First-principles data

Task: estimate the r²SCAN+rVV10//rev-vdW-DF2 result for the reaction TiI4(g) + 3/2 (CH3)3CNH2(g) → TiN(s) + CH3C(CH2)CH3(g) + 1/2 CH3C(CH3)NH(g) + 1/2 CH3I(g) + 7/2 HI(g) (remark: this method missed its lab check, putting depositions too far uphill).
Answer: reaction energy without zero-point or thermal corrections 3.13 eV, reaction free energy at 200 °C with each gas at 1 bar 0.55 eV, reaction free energy at 300 °C with each gas at 1 bar 0.13 eV and reaction free energy at 400 °C with each gas at 1 bar -0.28 eV

Task: estimate the HSE06 on r²SCAN geometries result for a Zn atom (bonded to 3 O; to 4 O without the defect; 1.87 Å from the defect) at an O vacancy (charge 0; the missing O was bonded to 2 In and 2 Zn; nearest metals In at 1.6 Å, Zn at 1.9 Å, In at 2.2 Å, Zn at 2.7 Å and In at 3.8 Å) in amorphous indium-zinc oxide (5:1 In:Zn) (remark: such values missed their lab check; a learned potential made the glass; it may ionize in a larger cell).
Answer: ⁶⁷Zn C_Q 15.7 MHz

Task: estimate the r²SCAN+rVV10 result for the band of the skeletal bend at CH bonded to two C and Ir (mixed with the skeletal bend at Ir bonded to two C and 9 Ir; bend of CH bonded to two C and Ir; the highest in wavenumber of 3 such; 2 modes per cell) at the reacting site before the step C5H5* + H* → CpH (earlier: CpH dissociates at a bond to H) on Ir(111) (clean) (in-plane cell area of 1.0 nm²) (remark: such values missed their lab check in r2SCAN+rVV10).
Answer: intensity-weighted ⟨ν̃_harm⟩ 778 cm⁻¹

Q: What does r²SCAN ΔSCF on r²SCAN+rVV10 geometries give for a surface Al atom (bonded to 3 O, and to F of the adsorbate; 0.2 Å below the adsorbate-free surface's top heavy atom) beside reacted WF6 (split into F5W (on Al and O) and F (on Al)) on bare amorphous Al2O3 (coverage 0.90 per nm²) (remark: its lab check passed, but had no case like this; one small patch, and a learned potential made the glass; its calibration, in a metal, may not carry over; other products may be lower)?
A: The Al 2p3/2 core ionization energy (relative to the vacuum level of the surface with no adsorbate, calibrated using one experimental peak) is 80.50 eV.

Q: What does DD-r²SCAN give for a vacancy on the O sublattice neighboring an Al atom occupying a Ga lattice site in beta-Ga2O3 (space group C2/m, No. 12) (O site with 3 Ga neighbours at a mean 1.91 Å and Ga site with 6 O neighbours at a mean 2.00 Å, magnetic moment 0 μ_B at q = +2 and 1 μ_B at q = +1, metastable configuration at q = +2) (remark: one charge is never the lowest (negative U); the pair isn't bound at some charges; such values missed their lab check)?
A: The vertical optical ionization energy, electron to the conduction band, initial charge state +1 is 3.62 eV.

Q: What does HSE06 on r²SCAN geometries give for a Zn atom (bonded to 4 O; 3.48 Å from the defect) at interstitial H (charge -1; as a hydroxyl; nearest metals Zn at 2.2 Å, In at 2.4 Å, Zn at 2.4 Å, Zn at 2.7 Å and Zn at 3.0 Å) in amorphous In-Ga-Zn oxide (In:Ga:Zn = 1:1:2) (remark: such values missed their lab check; a learned potential made the glass; it may ionize in a larger cell; metals trap two of the electrons, and in HSE06 such forms are almost never as stable as charge +1)?
A: The ⁶⁷Zn C_Q is -24.9 MHz.

Q: What does r²SCAN+rVV10 give for the band of the umbrella of CH3 bonded to C (mixed with the wag of CH2 bonded to C and N; one mode per cell) at the reacting site after the step O-H* + (O)2Hf(NEtMe)2* → (O)3Hf(NEtMe)* + HNEtMe (earlier: Hf(NEtMe)4 binds at O-H and loses NEtMe as HNEtMe, then the grafted group loses NEtMe as HNEtMe to another O-H) on amorphous SiO2 with 4.1 OH/nm² (in-plane cell area of 1.5 nm²) (remark: not checked against measurements; one small patch, and a learned potential made the glass; the product may have lower forms)?
A: The infrared intensity I⊥ (per cell, field perpendicular to the surface plane) is 7.9 km/mol.

Q: What does RPBE give for Ta diffusion along the Σ11 (113)[1-10] symmetric tilt grain boundary in fcc Rh (remark: the same calculation in r2SCAN missed its lab check)?
A: The E_segr vs the solute in its ground-state site in bulk Rh (<0 = bound) is -0.01 eV.

Q: What does r²SCAN+rVV10//rev-vdW-DF2 give for the dissociation of Mo(acac)3* into Mo(acac)2* and acac* on Mo(110) with 11.4 preadsorbed Si atoms per nm² (1.75 nm² cell, acac: acetylacetonate) (remark: the same calculation in rev-vdW-DF2 missed its lab check on clean surfaces' barriers; the barrier may be far too high, as the path may not begin at the reactant's lowest pose; the path may rise further; only an estimate, as no saddle converged)?
A: The forward barrier Ea,fwd, referenced to the adsorbed reactant is 1.54 eV and the ETS relative to the gas-phase reactant is -0.54 eV.

Q: What does DD-PBE0 on HSE06 geometries give for a S atom occupying an O lattice site neighboring an In atom occupying a Hf lattice site in m-HfO2 (charge 0, spin 1/2, on the O site with 3 Hf at a mean 2.08 Å, about C1 symmetry, nucleus: Hf with 6 O at 2.04 to 2.22 Å and 1 S at 2.84 Å, 2.84 Å from the atom with the most spin) (remark: this charge is never the stable one; the isotropic part lacks core polarization)?
A: The Hf-177 isotropic HFCC is 9.49 MHz and the dipolar ¹⁷⁷Hf hyperfine coupling constant T (A∥ = a_iso + 2T) is 3.70 MHz.

Task: estimate the HSE06 result for an O vacancy with added H near the interface of SiO2 on the polar faces of GaN (2.5 Å into the amorphous SiO2 from interface 1, the Ga face, (0001), of GaN against SiO2) (remark: one site in one model; the passivant doesn't stay bonded at the defect; the defect moves or rebonds away from this site).
Answer: M_tot (spin) for charge state +3 0.00 Bohr magnetons, nearest-neighbour distance of the H atom (H–O), q = +3 0.978 Å and IAO charge on the hydrogen atom (q = +3) 0.42 e

Q: What does binary-encounter-Bethe (BEB) theory on G0W0 levels//ωB97X-D3(BJ) give for gaseous nBuSH (name: 1-butanethiol) (remark: not checked against measurements)?
A: The 10 eV total electron ionisation (EI) cross-section is 0.148 Å², the 12 eV total electron ionisation (EI) cross-section is 0.606 Å², the 15 eV total electron ionisation (EI) cross-section is 2.35 Å², the 20 eV total electron ionisation (EI) cross-section is 6.07 Å², the 30 eV total electron ionisation (EI) cross-section is 11.4 Å² and the 50 eV total electron ionisation (EI) cross-section is 15.4 Å².

Task: estimate the HSE06 + transition-state theory with r²SCAN prefactors result for H_i defect in amorphous In-Hf oxide, cation ratio In:Hf = 5:1 (155-atom supercell, sample 6) (remark: a learned potential made the glass; the activation energy is too high, to judge by measurements on In-Ga-Zn oxides).
Answer: log₁₀ Dq (cm² s⁻¹), q = +1, at 100 °C -22.1, log₁₀ Dq (cm² s⁻¹), q = +1, at 200 °C -17.4, log₁₀ Dq (cm² s⁻¹), q = +1, at 300 °C -14.4 and log₁₀ Dq (cm² s⁻¹), q = +1, at 400 °C -12.2

Task: estimate the DD-r²SCAN result for substitutional Sb neighboring substitutional C in Si-I (total magnetization (μB): 0 for q = +1, 1 for q = 0) (remark: the pair isn't bound at some charges).
Answer: (0/+1) thermodynamic transition level above the valence band edge 0.90 eV and (0/+1) thermodynamic transition level below the conduction band edge 0.25 eV

Task: estimate the r²SCAN result for the zirconium oxide ZrO2 (space group P21/c, No. 14) (tensile loading ∥ [001], lateral and shear stresses relaxed, baddeleyite structure, a < b < c, monoclinic angle β = 99°).
Answer: d_min(Zr–O) at peak stress (neighbor pairs of the unstrained lattice) 2.03 Å, longest Zr-O distance at maximum stress among pairs that are neighbours in the undeformed lattice 2.50 Å, shortest O–O bond length at peak stress among bonds present in the unstrained crystal 2.59 Å and length of the longest original O–O bond at the stress maximum 2.63 Å

Q: What does PBEsol ΔSCF on HSE06 geometries give for an O atom (bonded to 2 Ge at 1.74 to 1.80 Å with an angle of 167°; 1.8 Å from the defect's centre; 0.5 Å into the Ge from the interface) at a Ge dangling bond (backed by two Ge and one O) (charge -1; 0.3 Å into the Ge from the interface) in a stack of GeO2/Ge(001) (remark: atoms' shifts narrowly missed their lab check; one small model of the interface; includes this model's interface dipole)?
A: The O 1s binding energy shift relative to the average inside the defect-free amorphous GeO2 is -1.92 eV, the O 1s initial-state shift with respect to the average binding energy in the interior of the amorphous GeO2 without the defect is -0.81 eV and the core-hole screening part of the oxygen 1s XPS peak shift from the mean position inside the defect-free amorphous GeO2 layer is -1.11 eV.

Task: estimate the r²SCAN result for Ti replacing Al at the Σ7 (321) symmetric tilt boundary about [-111] in CsCl-type RuAl (most energetically favourable site, 1 impurity atom per 1.00 nm²).
Answer: shortest Ti–Ru interatomic distance involving the solute 2.53 Å, shortest Ti–Al interatomic distance involving the solute 2.86 Å, Bader charge of the Ti solute 1.49 e and V_Vor(Ti solute) 13.9 Å³

Task: estimate the GGA-PBEsol result for the band of the torsion of OH bonded to Ga (one mode per cell) at the reacting site before the step O-H* + MoO2Cl2 → O-MoO2Cl* + HCl on amorphous InGaZnO4 with 6.9 OH/nm² (in-plane cell area of 1.2 nm²) (remark: not checked against measurements; one small patch, and a learned potential made the glass; rough, from few k-points).
Answer: total in-plane IR intensity per cell (both components added) 130 km/mol

Task: estimate the r²SCAN+rVV10 result for B1-phase ZnO with Al occupying 12.5% of the cation sites and 6.25% of the cation sites vacant for charge compensation (no applied stress, one SQS realization with cell contents Zn39Al6O48).
Answer: mean qB(Zn) 1.34 e, mean qB(Al) 2.58 e and mean qB(O) -1.41 e

Q: What does HSE06 give for a Si atom occupying an Al lattice site neighboring a B atom occupying an Al lattice site in w-AlN (charge 0, spin 1/2, about C1 symmetry, nucleus: N with 1 B at 1.59 Å and 3 Al at 1.90 to 1.92 Å, 1.59 Å from the atom with the most spin)?
A: The ¹⁴N isotropic hyperfine coupling constant is 14.1 MHz, the ¹⁴N dipolar HFCC A_dip (A∥ = A_iso + 2A_dip) is 1.98 MHz, the ¹⁴N nuclear quadrupole coupling constant is 1.41 MHz, the η is 0.12, the integrated spin magnetization in the atom's Voronoi volume is 0.046 electrons and the PAW-sphere s spin population of the atom is 0.004 electrons.

Q: What does r²SCAN+rVV10 give for an intact Si-O bond near the interface of nitrided SiO2 on Si(001) (0.9 Å into the amorphous SiO2 from interface 1, total charge 0, reaction: among the atoms of Si-O + HF, a step that breaks F-H and forms Si-F and O-H) (remark: one path at one site in one model; not checked against measurements)?
A: The initial-state energy relative to the isolated neutral site and gas-phase HF is -0.42 eV and the final-state energy relative to the isolated neutral site and gas-phase HF is 0.58 eV.

Task: estimate the HSE06 result for a Li atom occupying a Hf lattice site in ordered Hf0.5Zr0.5O2 (space group P-1, No. 2) (ordered alloy).
Answer: nearest-neighbor Li-O distance (charge state -3) 1.94 Å and Δr(Li) from the lattice site, q = -3 0.23 Å

Task: estimate the r²SCAN+rVV10//rev-vdW-DF2 result for the reaction Co(iPr-amd)2(g) + 3 SiH2I2(g) → CoSi2(s) + 2 HiPr-amd(g) + SiI2(g) + 4 HI(g) (HiPr-amd: N,N'-diisopropylacetamidine, iPr-amd: N,N'-diisopropylacetamidinate) (remark: this method missed its lab check, putting depositions too far uphill).
Answer: reaction energy without zero-point or thermal corrections 1.40 eV, reaction free energy at 200 °C with each gas at 1 bar -0.67 eV, reaction free energy at 300 °C with each gas at 1 bar -1.08 eV and reaction free energy at 400 °C with each gas at 1 bar -1.50 eV

Q: What does ωB97M-V/SMD//B3LYP-D4 give for the Si-N bond-breaking reaction in wet etching of silicon nitride by aqueous H3PO4 plus H3O⁺ (cluster model Si(OH)3-N(SiH3)2) (microsolvated by 3 additional H2O, c(preassociated etchant) = 1 mol/L, associative path) (remark: this method missed its lab check)?
A: The ΔGRC relative to isolated reactants (T = 25 °C) is 24.8 kJ/mol, the activation free energy from the separated reactants to the first transition state (Si–O bond formation) at 25 °C is 58.0 kJ/mol, the free energy of the adduct intermediate relative to the isolated reactants at 25 °C is 30.1 kJ/mol, the Gibbs free energy change ΔG on going from the separated reactants to the second TS (Si–N scission) at 25 °C is 35.7 kJ/mol and the relative Gibbs energy of the post-reaction complex (25 °C, separated reactants as zero) is -12.3 kJ/mol.

Task: estimate the LAK ΔSCF on r²SCAN geometries result for an O atom (neighbours Zn at 1.92 Å (which has 4 O), Zn at 1.93 Å (4 O), Zn at 1.96 Å (3 O), Zn at 1.97 Å (4 O); 2.51 Å from the defect) at an O vacancy holding two H (charge 0; as two H on metals; the missing O was bonded to 1 In and 3 Zn; nearest metals In at 2.0 Å, Zn at 2.1 Å, Zn at 2.1 Å, Zn at 2.3 Å and In at 3.3 Å) in amorphous indium-zinc oxide (1:3 In:Zn) (remark: not checked against measurements; a learned potential made the glass).
Answer: O 1s BE shift vs. mean O BE of the defect-free film -0.44 eV

Q: What does r²SCAN-D4/SMD//B3LYP-D4 give for H3PO4-induced Sn–N bond rupture in the oxidized tin nitride surface model SnF3-NHSn(OH)3 under aqueous conditions (extra explicit waters: 3, etchant: 1 M, path: new group binds to the metal first) (remark: this method missed its lab check; the change with temperature is unreliable; the metal has fewer neighbors than in many solids, so may react far more easily than its film; the metal may hold too few waters; ωB97M-V's barriers on metals are below measured ones; forms with a further bridge, which can be much lower, were left out)?
A: The log10 k (Eyring, per bond, k in s⁻¹, 80 °C, 1 M etchant) is -0.9 and the log10 k (Eyring, per bond, k in s⁻¹, 160 °C, 1 M etchant) is 1.5.

Q: What does PBEsol ΔSCF on HSE06 geometries give for a Si atom (bonded to 1 P at 2.29 Å and 3 Si at 2.35 to 2.40 Å; bonded to the added P; 1.8 Å into the Si0.5Ge0.5 from the Si0.5Ge0.5/SiO2 interface at the channel's upper face) at a Si dangling bond (backed by one Ge, one O and one Si) with P in place of the Si (charge 0; 0.5 Å into the Si0.5Ge0.5 from the Si0.5Ge0.5/SiO2 interface at the channel's upper face) in a stack of HfO2/SiO2 on Si0.5Ge0.5(001) strained to Si (remark: atoms' shifts narrowly missed their lab check; one small model of the interface; the alloy is an ordered stand-in; the frozen core made Si's shifts 12% too large in test molecules)?
A: The Si 2p XPS peak shift towards higher binding energy from the mean peak position inside defect-free Si0.5Ge0.5 is 0.04 eV, the initial-state Si 2p CLS vs. the mean line of the defect-free Si0.5Ge0.5 interior is -0.12 eV and the final-state contribution to the Si 2p binding-energy shift relative to the mean line inside defect-free Si0.5Ge0.5 is 0.16 eV.

Task: estimate the HSE06 on r²SCAN geometries result for 4H-SiC (space group P6₃mc) in which Zn replaces 6.25% of the Si atoms (3.0×10²¹ cm⁻³) (neutral dopant in a periodic supercell, hexagonal site with 4 C neighbors, undoped r2SCAN lattice parameters, 3m site symmetry, without SOC) (remark: not checked against measurements; another form is close in energy, and other methods may prefer it; unreliable, as the coarse k-mesh may polarize the carriers falsely; its carriers are neither clearly free nor bound).
Answer: CBM exchange splitting ΔEex (minority − majority) 0.005 eV

Task: estimate the RPBE//rev-vdW-DF2 result for SiHI3* → SiHI2* + I* on the Sc/Si-terminated ScSi(010) surface (lattice constants c < a < b) (remark: it probably has a faster way to split; no saddle, as the path falls straight to the products; a reactant or product has no intact minimum).
Answer: highest energy on the proposed pathway, relative to the vapour-phase reactant -2.92 eV

Task: estimate the HSE06 ΔSCF result for an added P atom (bonded to 1 O at 1.61 Å and 2 Ge at 2.39 to 2.40 Å; 0.6 Å into the Ge from the interface) at a Ge dangling bond (backed by two Ge and one O) with P in place of the Ge (charge 0; 0.6 Å into the Ge from the interface) in a stack of SiO2/Ge(001) (remark: atoms' shifts narrowly missed their lab check; one small model of the interface).
Answer: Ge-VBM-referenced P 2p3/2 binding energy Eb with single-line calibration to experiment 130.04 eV

Task: estimate the r²SCAN+rVV10 result for the etch step (*N)SiF3 + HF(g) → *NH + SiF4(g) (HF breaking the last Si-N back bond, with a neighbouring group of the surface as the proton's relay; once the site has reacted with 2 HF; the site also has a dative bond to *NH2) on non-crystalline Si3N4 with surface concentrations [NH2] = 4.3 nm⁻² and [NH] = 4.3 nm⁻² (reactant geometry at Si: r(Si–F) = 1.61, 1.61, 1.63 Å and r(Si–N) = 1.73, 2.15 Å, scissile bond 1.73 Å, A_cell = 1.16 nm²) (remark: one patch of a glass that a learned potential made; one site of one small amorphous model; the saddle covers only part of the step; the surface is metastable, as it has a lower form).
Answer: ΔZPE‡ (relative to the adsorbed state) -0.06 eV and ΔE_ZPE of the transition state vs. separated reactants 0.01 eV

Q: What does r²SCAN give for cleavage along the (10-11) plane of Sc (space group P63/mmc, No. 194) (interlayer spacing 2.10 Å at the cleavage plane) (remark: a lower, probably false magnetic state was set aside)?
A: The tensile stress across the cleavage plane when rigidly opened by 1.05 Å is 11.5 GPa, the tensile stress across the cleavage plane when rigidly opened by 1.4 Å is 10.4 GPa, the tensile stress across the cleavage plane when rigidly opened by 1.9 Å is 8.07 GPa, the tensile stress across the cleavage plane when rigidly opened by 2.6 Å is 4.94 GPa and the tensile stress across the cleavage plane when rigidly opened by 3.6 Å is 1.94 GPa.